{"compound": "bare β-Si3N4(0001)", "system": "Hf atom (bonded to 3 N and C, and to 3 N of the surface) of intact adsorbed HfCp(NMe2)3, coverage 0.67 per nm²", "method": "r²SCAN ΔSCF on r²SCAN+rVV10 geometries", "remark": "not checked against measurements; the surface is metastable, as it has a lower form; partly dissociated, with a bond stretched by over 18%; at best metastable, as a reacted form is lower; less sure, as electrons probably drifted into a level that the hole pulls down; less sure for a transition metal in a compound", "Hf 4f7/2 binding energy shift with respect to Hf coordinated by 3 N and 5 C in gas-phase CpHf(NMe2)3 [eV]": 1.78, "final-state (screening) part of the Hf 4f7/2 shift (relative to Hf bonded to 3 N and 5 C in gaseous HfCp(NMe2)3) [eV]": -1.22}
{"compound": "Si₃H₈* → SiH₃SiH₂SiH₂* + H* step on Ni/Si-terminated NiSi(111) carrying 1.9 preadsorbed N,N'-dimethylacetamidinate (Me-amd) ligands per nm²", "system": "1.54 nm² cell, Me-amd: N,N'-dimethylacetamidinate", "method": "RPBE//rev-vdW-DF2", "remark": "the layer rearranges into a higher form than its reference, and a lower one may exist; the search may have missed a lower arrangement of the layer; the saddle is mainly another motion than the bond's breaking; a reactant or product has no intact minimum; the clean surface's cell may differ in width; it binds differently on the clean surface", "ΔΔE_TS (covered − clean, each vs. gas phase) [eV]": 0.25}
{"compound": "zircon-type ZrSiO₄", "system": "Moᵢ", "method": "hybrid DFT (HSE06)", "shortest Mo–O bond length, q = 0 [angstrom]": 2.14, "shortest Mo–O bond length, q = -2 [angstrom]": 2.14}
{"compound": "monoclinic HfO₂", "system": "Si_Hf–v_Hf center, charge -3, C1 symmetry, local vibrational mode: the 3rd highest of 3, mainly a stretch of O-Si", "method": "HSE06 at r²SCAN's lattice", "remark": "its lab check passed, but had no case like this; may lie within the host's longitudinal optical band", "harmonic vibrational frequency [cm⁻¹]": 874}
{"compound": "Ag", "space_group": "Fm-3m", "system": "Bi migration by the vacancy mechanism, on Ag's site, paired with a vacancy of Ag", "method": "PBEsol on r²SCAN geometries", "remark": "not checked against measurements", "activation energy for migration in three dimensions [eV]": 0.74, "highest transition-state energy among the impurity hops, referenced to the ground-state impurity–vacancy complex [eV]": 0.47, "solute–vacancy binding energy (positive = attractive) [eV]": 0.20}
{"compound": "fluorinated β-Ga₂O₃ (010) surface with an F coverage of 11.6 nm⁻²", "system": "reaction Ga* + 3 F* + 3 Hdmae(g) → Ga vacancy + Ga(dmae)3(g) + 3 HF(g) (dmae = 2-dimethylaminoethoxide) at a top Ga atom (originally bonded to 3 F and 2 O), 1.37 nm² cell", "method": "ωB97M-V//r²SCAN+rVV10", "remark": "r2SCAN+rVV10 missed its lab check on which materials etch; the surface is metastable, as it has a lower form", "overall reaction energy per atom removed [eV]": 4.09}
{"compound": "AlN:Be,Ti (25 and 25 cat%, respectively), layered hexagonal structure with the layers fixed flat", "system": "stress-free, one quasi-random Al24Be12Ti12N48 cell", "method": "r²SCAN+rVV10", "average volume per cation [Å³]": 19.30, "c-to-a ratio": 1.306}
{"compound": "gaseous Mg(tBu)2", "system": "name: bis(tert-butyl)magnesium", "method": "binary-encounter-Bethe (BEB) theory on G0W0 levels//ωB97X-D3(BJ)", "remark": "not checked against measurements", "electron-impact total ionization cross section (TICS) at 50 eV [Å²]": 27.1, "electron-impact total ionization cross section (TICS) at 70 eV [Å²]": 28.1, "electron-impact total ionization cross section (TICS) at 100 eV [Å²]": 26.7, "electron-impact total ionization cross section (TICS) at 200 eV [Å²]": 20.6, "electron-impact total ionization cross section (TICS) at 500 eV [Å²]": 11.8, "electron-impact total ionization cross section (TICS) at 1000 eV [Å²]": 7.07}
{"compound": "In₂O₃ with an amorphous structure", "system": "O atom (bonded to 4 In; 2.66 Å from the defect) at an O vacancy (charge 0; the missing O was bonded to 4 In; nearest metals In at 2.0 Å, In at 2.2 Å, In at 2.5 Å, In at 2.5 Å and In at 3.4 Å)", "method": "HSE06 on r²SCAN geometries", "remark": "such values missed their lab check; a learned potential made the glass; it may ionize in a larger cell", "¹⁷O QCC (C_Q) [MHz]": -1.71}
{"compound": "co-substituted orthorhombic Hf₀.₅Zr₀.₅O₂ (space group Pbcn, No. 60) with 6.25% Sc occupancy of the cation sites and 3.12% H occupancy of the anion sites", "system": "stress-free, one quasi-random Hf15Zr15Sc2O62H2 cell", "method": "DFT (PBEsol)", "remark": "not checked against measurements", "shortest pseudocubic lattice parameter [angstrom]": 4.951, "median of the three pseudocubic lattice parameters [angstrom]": 5.193, "longest edge of the pseudocubic cell [angstrom]": 5.673}
{"compound": "a-Ga-Zn-O (cation ratio Ga:Zn = 2:1)", "system": "O atom (of a hydroxyl; neighbours Ga at 1.89 Å (which has 4 O), Ga at 1.89 Å (4 O); H at 1.048 Å; 1.05 Å from the defect) at interstitial H (charge +1; as a hydroxyl; nearest metals Ga at 2.2 Å, Ga at 2.3 Å, Ga at 2.6 Å, Ga at 2.8 Å and Ga at 3.4 Å), 1 eV broadening, energy scale calibrated to ZnO's measured peak", "method": "r²SCAN with a full core hole", "remark": "such values missed their lab check; a learned potential made the glass", "O K-edge absorption threshold (taken at a cross-section of 0.25 Mb) [eV]": 533.79, "center of mass of the O K-edge XAS spectrum between 528 and 548 eV [eV]": 539.72, "O K-edge XAS peak position (1st of 2 peaks) [eV]": 538.4, "O K-edge absorption peak energy (2nd of 2 peaks) [eV]": 540.0}
{"compound": "WC", "space_group": "P-6m2", "system": "interstitial B, most stable site, B next to 3 C, B taken from α-rhombohedral B", "method": "RPBE on rescaled r²SCAN geometries", "remark": "not checked against measurements", "solution energy E_sol excluding zero-point energy [eV]": 0.86}
{"compound": "anosovite-type Ta₃N₅", "system": "Pb_Ta, on the 8f site with 6 N neighbours at a mean 2.09 Å, with the pure elements as reservoirs", "method": "hybrid DFT (HSE06)", "remark": "a hybrid suits this metal reservoir poorly; not checked against measurements", "midgap formation energy [eV]": 8.01, "most stable charge state with the Fermi level at midgap [e]": -1, "E_form at the VBM (q = +3) [eV]": 5.01, "E_form at the VBM (q = -1) [eV]": 9.14, "E_form at the VBM (q = -3) [eV]": 13.55}
{"compound": "a-In-Ga-O (cation ratio In:Ga = 2:1)", "system": "O atom (neighbours In at 2.06 Å (which has 6 O), In at 2.18 Å (6 O), In at 2.24 Å (6 O), In at 2.48 Å (5 O); 2.58 Å from the defect) at an O vacancy holding one H (charge +1; as H on metal; the missing O was bonded to 2 In and 1 Ga; nearest metals Ga at 1.9 Å, In at 2.1 Å, In at 2.7 Å, In at 3.3 Å and In at 3.5 Å)", "method": "DFT (r2SCAN)", "remark": "such values missed their lab check; a learned potential made the glass", "¹⁷O QCC (C_Q) [MHz]": -3.24, "EFG tensor asymmetry": 0.48}
{"compound": "amorphous SiO2 with 4.1 OH per nm²", "system": "band of the Si-C stretch of CH2 bonded to C and Si (mixed with the skeletal bend at Si bonded to C, two Cl and O; one mode per cell) at the reacting site before the step O-H* + O-Si(nPr)Cl2* → (O)2Si(nPr)Cl* + HCl (earlier: Si(nPr)Cl3 binds at O-H and loses Cl as HCl), 1.5 nm² cell", "method": "r²SCAN+rVV10", "remark": "one small patch, and a learned potential made the glass", "mean length of the bonds involved in the stretch [angstrom]": 1.841, "longitudinal interatomic force constant (Cartesian IFC) of the bond [eV/Å²]": 15.6, "participation of the named motion in the band [%]": 50}
{"compound": "amorphous In-Ga-Zn oxide (In:Ga:Zn = 1:4:1)", "system": "O atom (bonded to 1 In and 2 Ga at 1.83 to 2.13 Å), defect-free, quenched sample 5", "method": "r²SCAN with semicore states", "remark": "such values missed their lab check; a learned potential made the glass", "¹⁷O QCC (C_Q) [MHz]": 6.49}
{"compound": "HfO2/nitrided SiO2 on Si(001)", "system": "Si atom (bonded to 1 F at 1.60 Å, 1 O at 1.64 Å and 2 Si at 2.35 Å; bonded to the added F; 0.5 Å into the Si from the Si/SiO2 interface at the channel's lower face) at a Si dangling bond (backed by two Si and one O) with added F (charge 0; 0.2 Å into the amorphous SiO2 from the Si/SiO2 interface at the channel's lower face) in a stack", "method": "HSE06 ΔSCF", "remark": "atoms' shifts narrowly missed their lab check; one small model of the interface; the frozen core made Si's shifts 12% too large in test molecules", "Si 2p CLS vs. the same atom with the defect absent [eV]": 0.86}
{"compound": "otherwise adsorbate-free GaP(110) surface", "system": "reaction Al(CH3)2* → AlCH3* + CH3(g) (desorption of a radical) at a surface P atom, 1.25 nm² cell", "method": "rev-vdW-DF2//r²SCAN+rVV10", "remark": "not checked against measurements", "reaction energy for desorption [eV]": 2.64}
{"compound": "amorphous solid Ru₃₀Si₄₅O₂₅", "system": "melt-quenched, atoms at rest", "method": "r²SCAN + Kubo-Greenwood on PBEsol geometries", "remark": "this method missed its lab check on glasses; the true value may be far higher, owing to localization; glasses richer in Si come out far too low; its elements have begun to separate, so it may depend on the cell's size; a learned potential made the glass", "resistivity at 0 K [μΩ cm]": 828}
{"compound": "Cu", "space_group": "Fm3̄m, no. 225", "system": "Mn_Cu–F_Cu defect pair, 108-site supercell, 2.01 Å apart, on lattice sites 2.53 Å apart, sharing 4 host neighbours", "method": "DFT (r2SCAN)", "remark": "this method missed its lab check on indium's pairs in Cu and Ag", "Eb (positive if bound) [eV]": 0.316}
{"compound": "bare Mo(110) surface", "system": "surface Mo atom (bonded to 10 Mo, and to Zn of the adsorbate; level with the adsorbate-free surface's top heavy atom; one of 3 alike) beside reacted ZnMe2 (split into CH3Zn (on Mo) and CH3 (on Mo)), coverage 0.89 per nm²", "method": "r²SCAN on r²SCAN+rVV10 geometries", "remark": "other products may be lower", "ground-state q_Bader(Mo) [e]": -0.05, "atoms-in-molecules (AIM) charge on Mo with the core vacancy present and its charge counted [e]": -0.50, "full span of initial-state Mo 3d5/2 XPS shifts within the set of like atoms (highest − lowest) [eV]": 0.10}
{"compound": "amorphous TeO2", "system": "reaction Te-O + NH3 → Te-NH2 + H-O of one molecule with one Te-O bond, at one 1.95 Å bond picked for a low transition state, with the attacked Te bonded to 4 O, and the leaving O to 2 Te at an angle of 134° to the bond", "method": "PBE0-D3(BJ) on r²SCAN+rVV10 geometries", "remark": "barely checked against measurements; a learned potential made the glass; probably about 0.2 eV too low, to judge by coupled cluster on molecules; leaves out any barrier to the bond's final parting", "energy of the transition state with respect to the separated reactants (free molecule and glass) [eV]": 0.55, "activation energy Ea from the lowest-energy pre-reaction state at the bond [eV]": 0.53}
{"compound": "intermediate of the gas-phase oxidative addition TaHCp2 + GeH4 → TaH2(GeH3)Cp2", "system": "triplet, with both the old and the new bonds", "method": "PBE0-D3(BJ)//ωB97X-D3(BJ)", "remark": "not checked against measurements; strong spin-orbit coupling is left out", "enthalpy at 298 K with respect to the infinitely separated reactants [kJ mol⁻¹]": 71.3}
{"compound": "ScAl₃", "space_group": "Pm3̄m, no. 221", "system": "Zr_Al, rich limits set by the pure elements or spontaneous vacancies, ignoring other compounds", "method": "optB86b-vdW on r²SCAN geometries", "remark": "not checked against measurements", "heat of solution of bulk zirconium at the Al-rich limit [eV]": 1.08, "heat of solution of bulk zirconium at the Sc-rich limit [eV]": 0.44}
{"compound": "diamond (C)", "system": "S_C–S_C center, charge +1, spin 1/2, about C2h symmetry, nucleus: C with 3 C at 1.47 to 1.55 Å and 1 S at 1.67 Å, 1.67 Å from the atom with the most spin, mean of 2 alike", "method": "DD-PBE0 on HSE06 geometries", "¹³C isotropic hyperfine parameter a_iso [MHz]": -4.60, "dipolar ¹³C hyperfine coupling constant T (A∥ = a_iso + 2T) [MHz]": -0.87, "local spin population from Voronoi analysis [electrons]": 0.004}
{"compound": "single TiOI₂ sheet adopting the NbOI₂ crystal structure", "system": "relaxed from a polar start", "method": "DFT (r2SCAN)", "remark": "not checked against measurements", "calculated energy gap [eV]": 0.53}
{"compound": "Cl transfer to the surface (SiCl₂* → SiCl* + Cl*) on the Si-terminated CoSi₂(111) slab with a preadsorbed O layer of 10.8 atoms nm⁻²", "system": "1.12 nm² cell", "method": "rev-vdW-DF2", "remark": "this method missed its lab check on clean surfaces' barriers; the layer has a lower arrangement that the search missed; the surface itself rearranges; the layer rearranges into a lower form than its reference; may include a further rebuilding of the surface; only an estimate, as no saddle converged", "ETS relative to the gas-phase reactant [eV]": -1.48, "ΔΔE_TS (covered − clean, each vs. gas phase) [eV]": 0.06}
{"compound": "protonolysis reaction Ta(CH₃)₃Cl₂(g) + HI(g) → Ta(CH₃)₂Cl₂I(g) + CH₄(g)", "method": "ωB97M-V//ωB97X-D3(BJ)", "remark": "this method missed its lab check on activation energies", "activation enthalpy at 298 K relative to the separated reactants on the singlet surface [kJ mol⁻¹]": 34.5}
{"compound": "Ir(111)-(2×2)-O (fcc hollow, 1/4 ML)", "system": "band of the C-H stretch of CH bonded to two C and Ir (the higher in wavenumber of 2 such; 4 modes per cell) at the reacting site after the step RuCp2 → Ru(C5H5)* + C5H5*, 1.0 nm² cell", "method": "DFT (PBEsol)", "remark": "the product may have lower forms", "mean length of the bonds involved in the stretch [angstrom]": 1.094}
{"compound": "polar o-Hf₀.₅Zr₀.₅O₂ with 12.5% of the cations replaced by Sc and 3.12% of the O sites left vacant as compensation", "system": "clamped to the polar phase's (001) plane at -2% biaxial strain, in its own lowest orientation, one quasi-random Hf14Zr14Sc4O62 cell", "method": "r²SCAN+rVV10", "effective coordination number around O": 3.4, "mean bond distance of O to its bonded neighbours [angstrom]": 2.127}
{"compound": "GaN", "system": "Al_Ga–Zn_Ga center, charge -1", "method": "DFT (r2SCAN)", "Bader charge of one Ga atom 3.5 Å from the defect center [e]": 1.61, "Bader charge of one Ga atom 3.6 Å from the defect center [e]": 1.61, "Bader charge of one Ga atom 4.2 Å from the defect center [e]": 1.61}
{"compound": "ordered AlSb₀.₅As₀.₅", "space_group": "P4̄m2, no. 115", "system": "Wᵢ, an ordered alloy, with the pure elements as reservoirs", "method": "r²SCAN+rVV10 with HSE06 band edges", "remark": "a lower state may be missing; not checked against measurements", "midgap formation energy [eV]": 3.64, "most stable charge state with the Fermi level at midgap [e]": 1}